Simulation summary

Q: What does r2SCAN give for Li5Nd9Ti16O48 in Pm?
A: The low-frequency dielectric constant is 50.

Task: estimate the r2SCAN result for Sr4Pt4SiP3 in R3.
Answer: computed band gap 0.0 eV

Q: What does r2SCAN give for YSc2Zr4Ir3 in #127?
A: The computed band gap is 0.0 eV.

Task: estimate the r2SCAN+rVV10 result for CrTi2Te4 in C2/m.
Answer: crystallographic density D_x 6.29 g/cm^3, formation energy ΔE_cp relative to the most competing phases -8 meV atom⁻¹, E_coh per atom 4.12 eV/atom and DOS at the Fermi level 0.25 per eV per atom

Task: estimate the r2SCAN result for Ni2AlSi in #123.
Answer: 300 K resistivity of 8-nm-wide square nanowires calculated with the r²SCAN functional 19.3 μΩ·cm

Task: estimate the r2SCAN+rVV10 result for Hf2NH2 in #164.
Answer: enthalpy of formation -1.1 eV/atom

Q: What does Boltzmann equation in r2SCAN, with Au's mass set to 107.9 give for LuAuO2 in #166 (temperature: 300, mass of: Au, mass: 107.9)?
A: The average lattice thermal conductivity at room temperature (BTE, r2SCAN) with the atomic mass of one element changed is 8.47 W/mK, the largest eigenvalue of κ_lat (r2SCAN, phonon BTE, T = 300 K, one element's mass altered) is 9.12 W/mK, the lowest directional κ_L at room temperature (r2SCAN, phonon BTE, mass of one element altered) is 7.17 W/mK, the lattice thermal conductivity anisotropy κ_max/κ_min at room temperature with one element's mass changed (BTE, r2SCAN) is 1.27, the isotopically pure average lattice thermal conductivity at room temperature (r2SCAN, BTE, one element's mass changed) is 8.47 W/mK and the mean fractional linewidth ⟨Γ/ω⟩ at room temperature from the phonon BTE (r2SCAN, one element assigned a different mass) is 4.2 %.

Q: What does PBEsol give for TiCoGe in P-62m (remark: the magnetic order is undecided)?
A: The highest magnetic moment on any atom is 0.27 Bohr magnetons, the magnetisation μ_0M is 0.00 T, the magnitude of the spin polarisation P at the Fermi energy is 0.0 % and the E(lowest non-FM order) − E(FM) is -2 meV per magnetic atom.

Task: estimate the r2SCAN result for LiThSi in #189 (remark: the magnetic order is undecided).
Answer: net spin moment 0.1 μ_B/atom

Q: What does r2SCAN give for Li3Ba in #164 (remark: the magnetic order is undecided)?
A: The highest magnetic moment on any atom is 0.24 Bohr magnetons, the magnetisation μ_0M is 0.03 T, the magnitude of the spin polarisation P at the Fermi energy is 16 % and the E(lowest non-FM order) − E(FM) is 154 meV per magnetic atom.

Task: estimate the HSE06 result for LiNbWO6 in R3.
Answer: computed minimum direct energy gap 4.49 eV and computed E_g (with SOC) 4.33 eV

Q: What does r2SCAN+rVV10 give for AlSiCN in #156?
A: The enthalpy of formation is -0.5 eV/atom.

Task: estimate the r2SCAN result for LaOs in #194.
Answer: net spin moment 0.0 μ_B/atom

Task: estimate the r2SCAN+rVV10 result for LiAg4SbO4 in #13.
Answer: width of the transparency window above the lowest plasmon 0.21 eV, photon-energy span of the hyperbolic band 1.07 eV, metric chroma (C*) 12, CIE 1976 lightness (L*) 47, a* (CIE 1976 L*a*b*) -2 and b* value -12

Q: What does r2SCAN, of the electrons alone, at long wavelengths give for K2NaLi(SO4)2 in #143?
A: The RI is 1.529 and the birefringence is 0.009.

Task: estimate the r2SCAN result for HfTaNb4 in #123.
Answer: enthalpy of formation 0.0 eV/atom

Q: What does PBEsol give for SrCa2Pd in #63?
A: The cell volume per atom is 32 Å^3/atom.

Task: estimate the r2SCAN result for KNdPdO3 in #12.
Answer: mean O 1s core-level shift due to screening 0.99 eV

Task: estimate the r2SCAN result for LiBiSe2 in #141 (remark: without LO-TO splitting).
Answer: ω_max(Γ) 171 1/cm

Q: What does PBEsol, at 300 K with vibrations give for Er3Sc in #221?
A: The mean atomic volume at room temperature from the PBEsol functional with lattice vibrations is 27.62 Å^3/atom.

Q: What does r2SCAN+rVV10 with independent particles and HSE06's gap give for Ruddlesden-Popper Ba2ZrS4?
A: The ε_∞ (IPA) is 6.37, the polarization-dependent absorption edge shift is 0.92 eV, the theoretical maximum solar cell efficiency for a film 500 nm thick is 19.0 % and the α at λ = 589 nm is 0.93 per μm.

Task: estimate the GW (G0W0@r2SCAN) result for LaZnPO in R-3m.
Answer: computed band gap 2.1 eV
Experiment gives LaZnPO (phase not stated) an optical gap of 1.7 eV (direct allowed; weak absorption tail below 3 eV, assigned with bulk data and calculations, optical absorption).

Q: What does LDA give for Ru3Rh3Ge8 in #5?
A: The enthalpy of formation is -0.4 eV/atom.

Task: estimate the r2SCAN+rVV10 result for SrSb2SeF in #12.
Answer: net spin moment 0.0 μ_B/atom

Task: estimate the a learned potential, harmonic, on a structure that the potential relaxed and DFT didn't result for K3Be2N5 in Aea2.
Answer: minimum optical mode frequency at Γ from a machine-learning force field (MLFF, imaginary modes negative) 77 1/cm, highest zone-centre mode wavenumber from an ML force field neglecting LO/TO splitting 2104 1/cm, phonon ω_min over cell-doubling q (ML potential, < 0 if imaginary) 41 1/cm, imaginary soft-mode frequency from an ML potential (most negative value, 0 if none) 0 1/cm, maximum phonon frequency (machine-learning potential) 2127 1/cm and MLIP-predicted mean phonon wavenumber 454 1/cm

Task: estimate the r2SCAN result for NaTiO(AsO4) in #9.
Answer: enthalpy of formation -2.3 eV/atom

Task: estimate the r2SCAN result for Sm2TlGe2 in P4/mbm.
Answer: crystallographic density D_x 8.77 g/cm^3, formation energy ΔE_cp relative to the most competing phases 4 meV atom⁻¹ and DOS at the Fermi level 0.38 per eV per atom

Q: What does r2SCAN give for InSn2I4Cl in #140?
A: The crystallographic density D_x is 5.21 g/cm^3, the formation energy ΔE_cp relative to the most competing phases is 31 meV atom⁻¹ and the E_coh per atom is 2.53 eV/atom.

Q: What does HSE06 give for Cs2NaLuF6 in Fm-3m?
A: The computed minimum direct energy gap is 9.03 eV.

Task: estimate the PBE result for Ti3IrN in #140.
Answer: net spin moment 0.0 μ_B/atom

Task: estimate the r2SCAN result for ScMgPd in P-62m.
Answer: net spin moment 0.0 μ_B/atom

Task: estimate the HSE06 result for Hg3In2Se6 in #157.
Answer: computed band gap 0.8 eV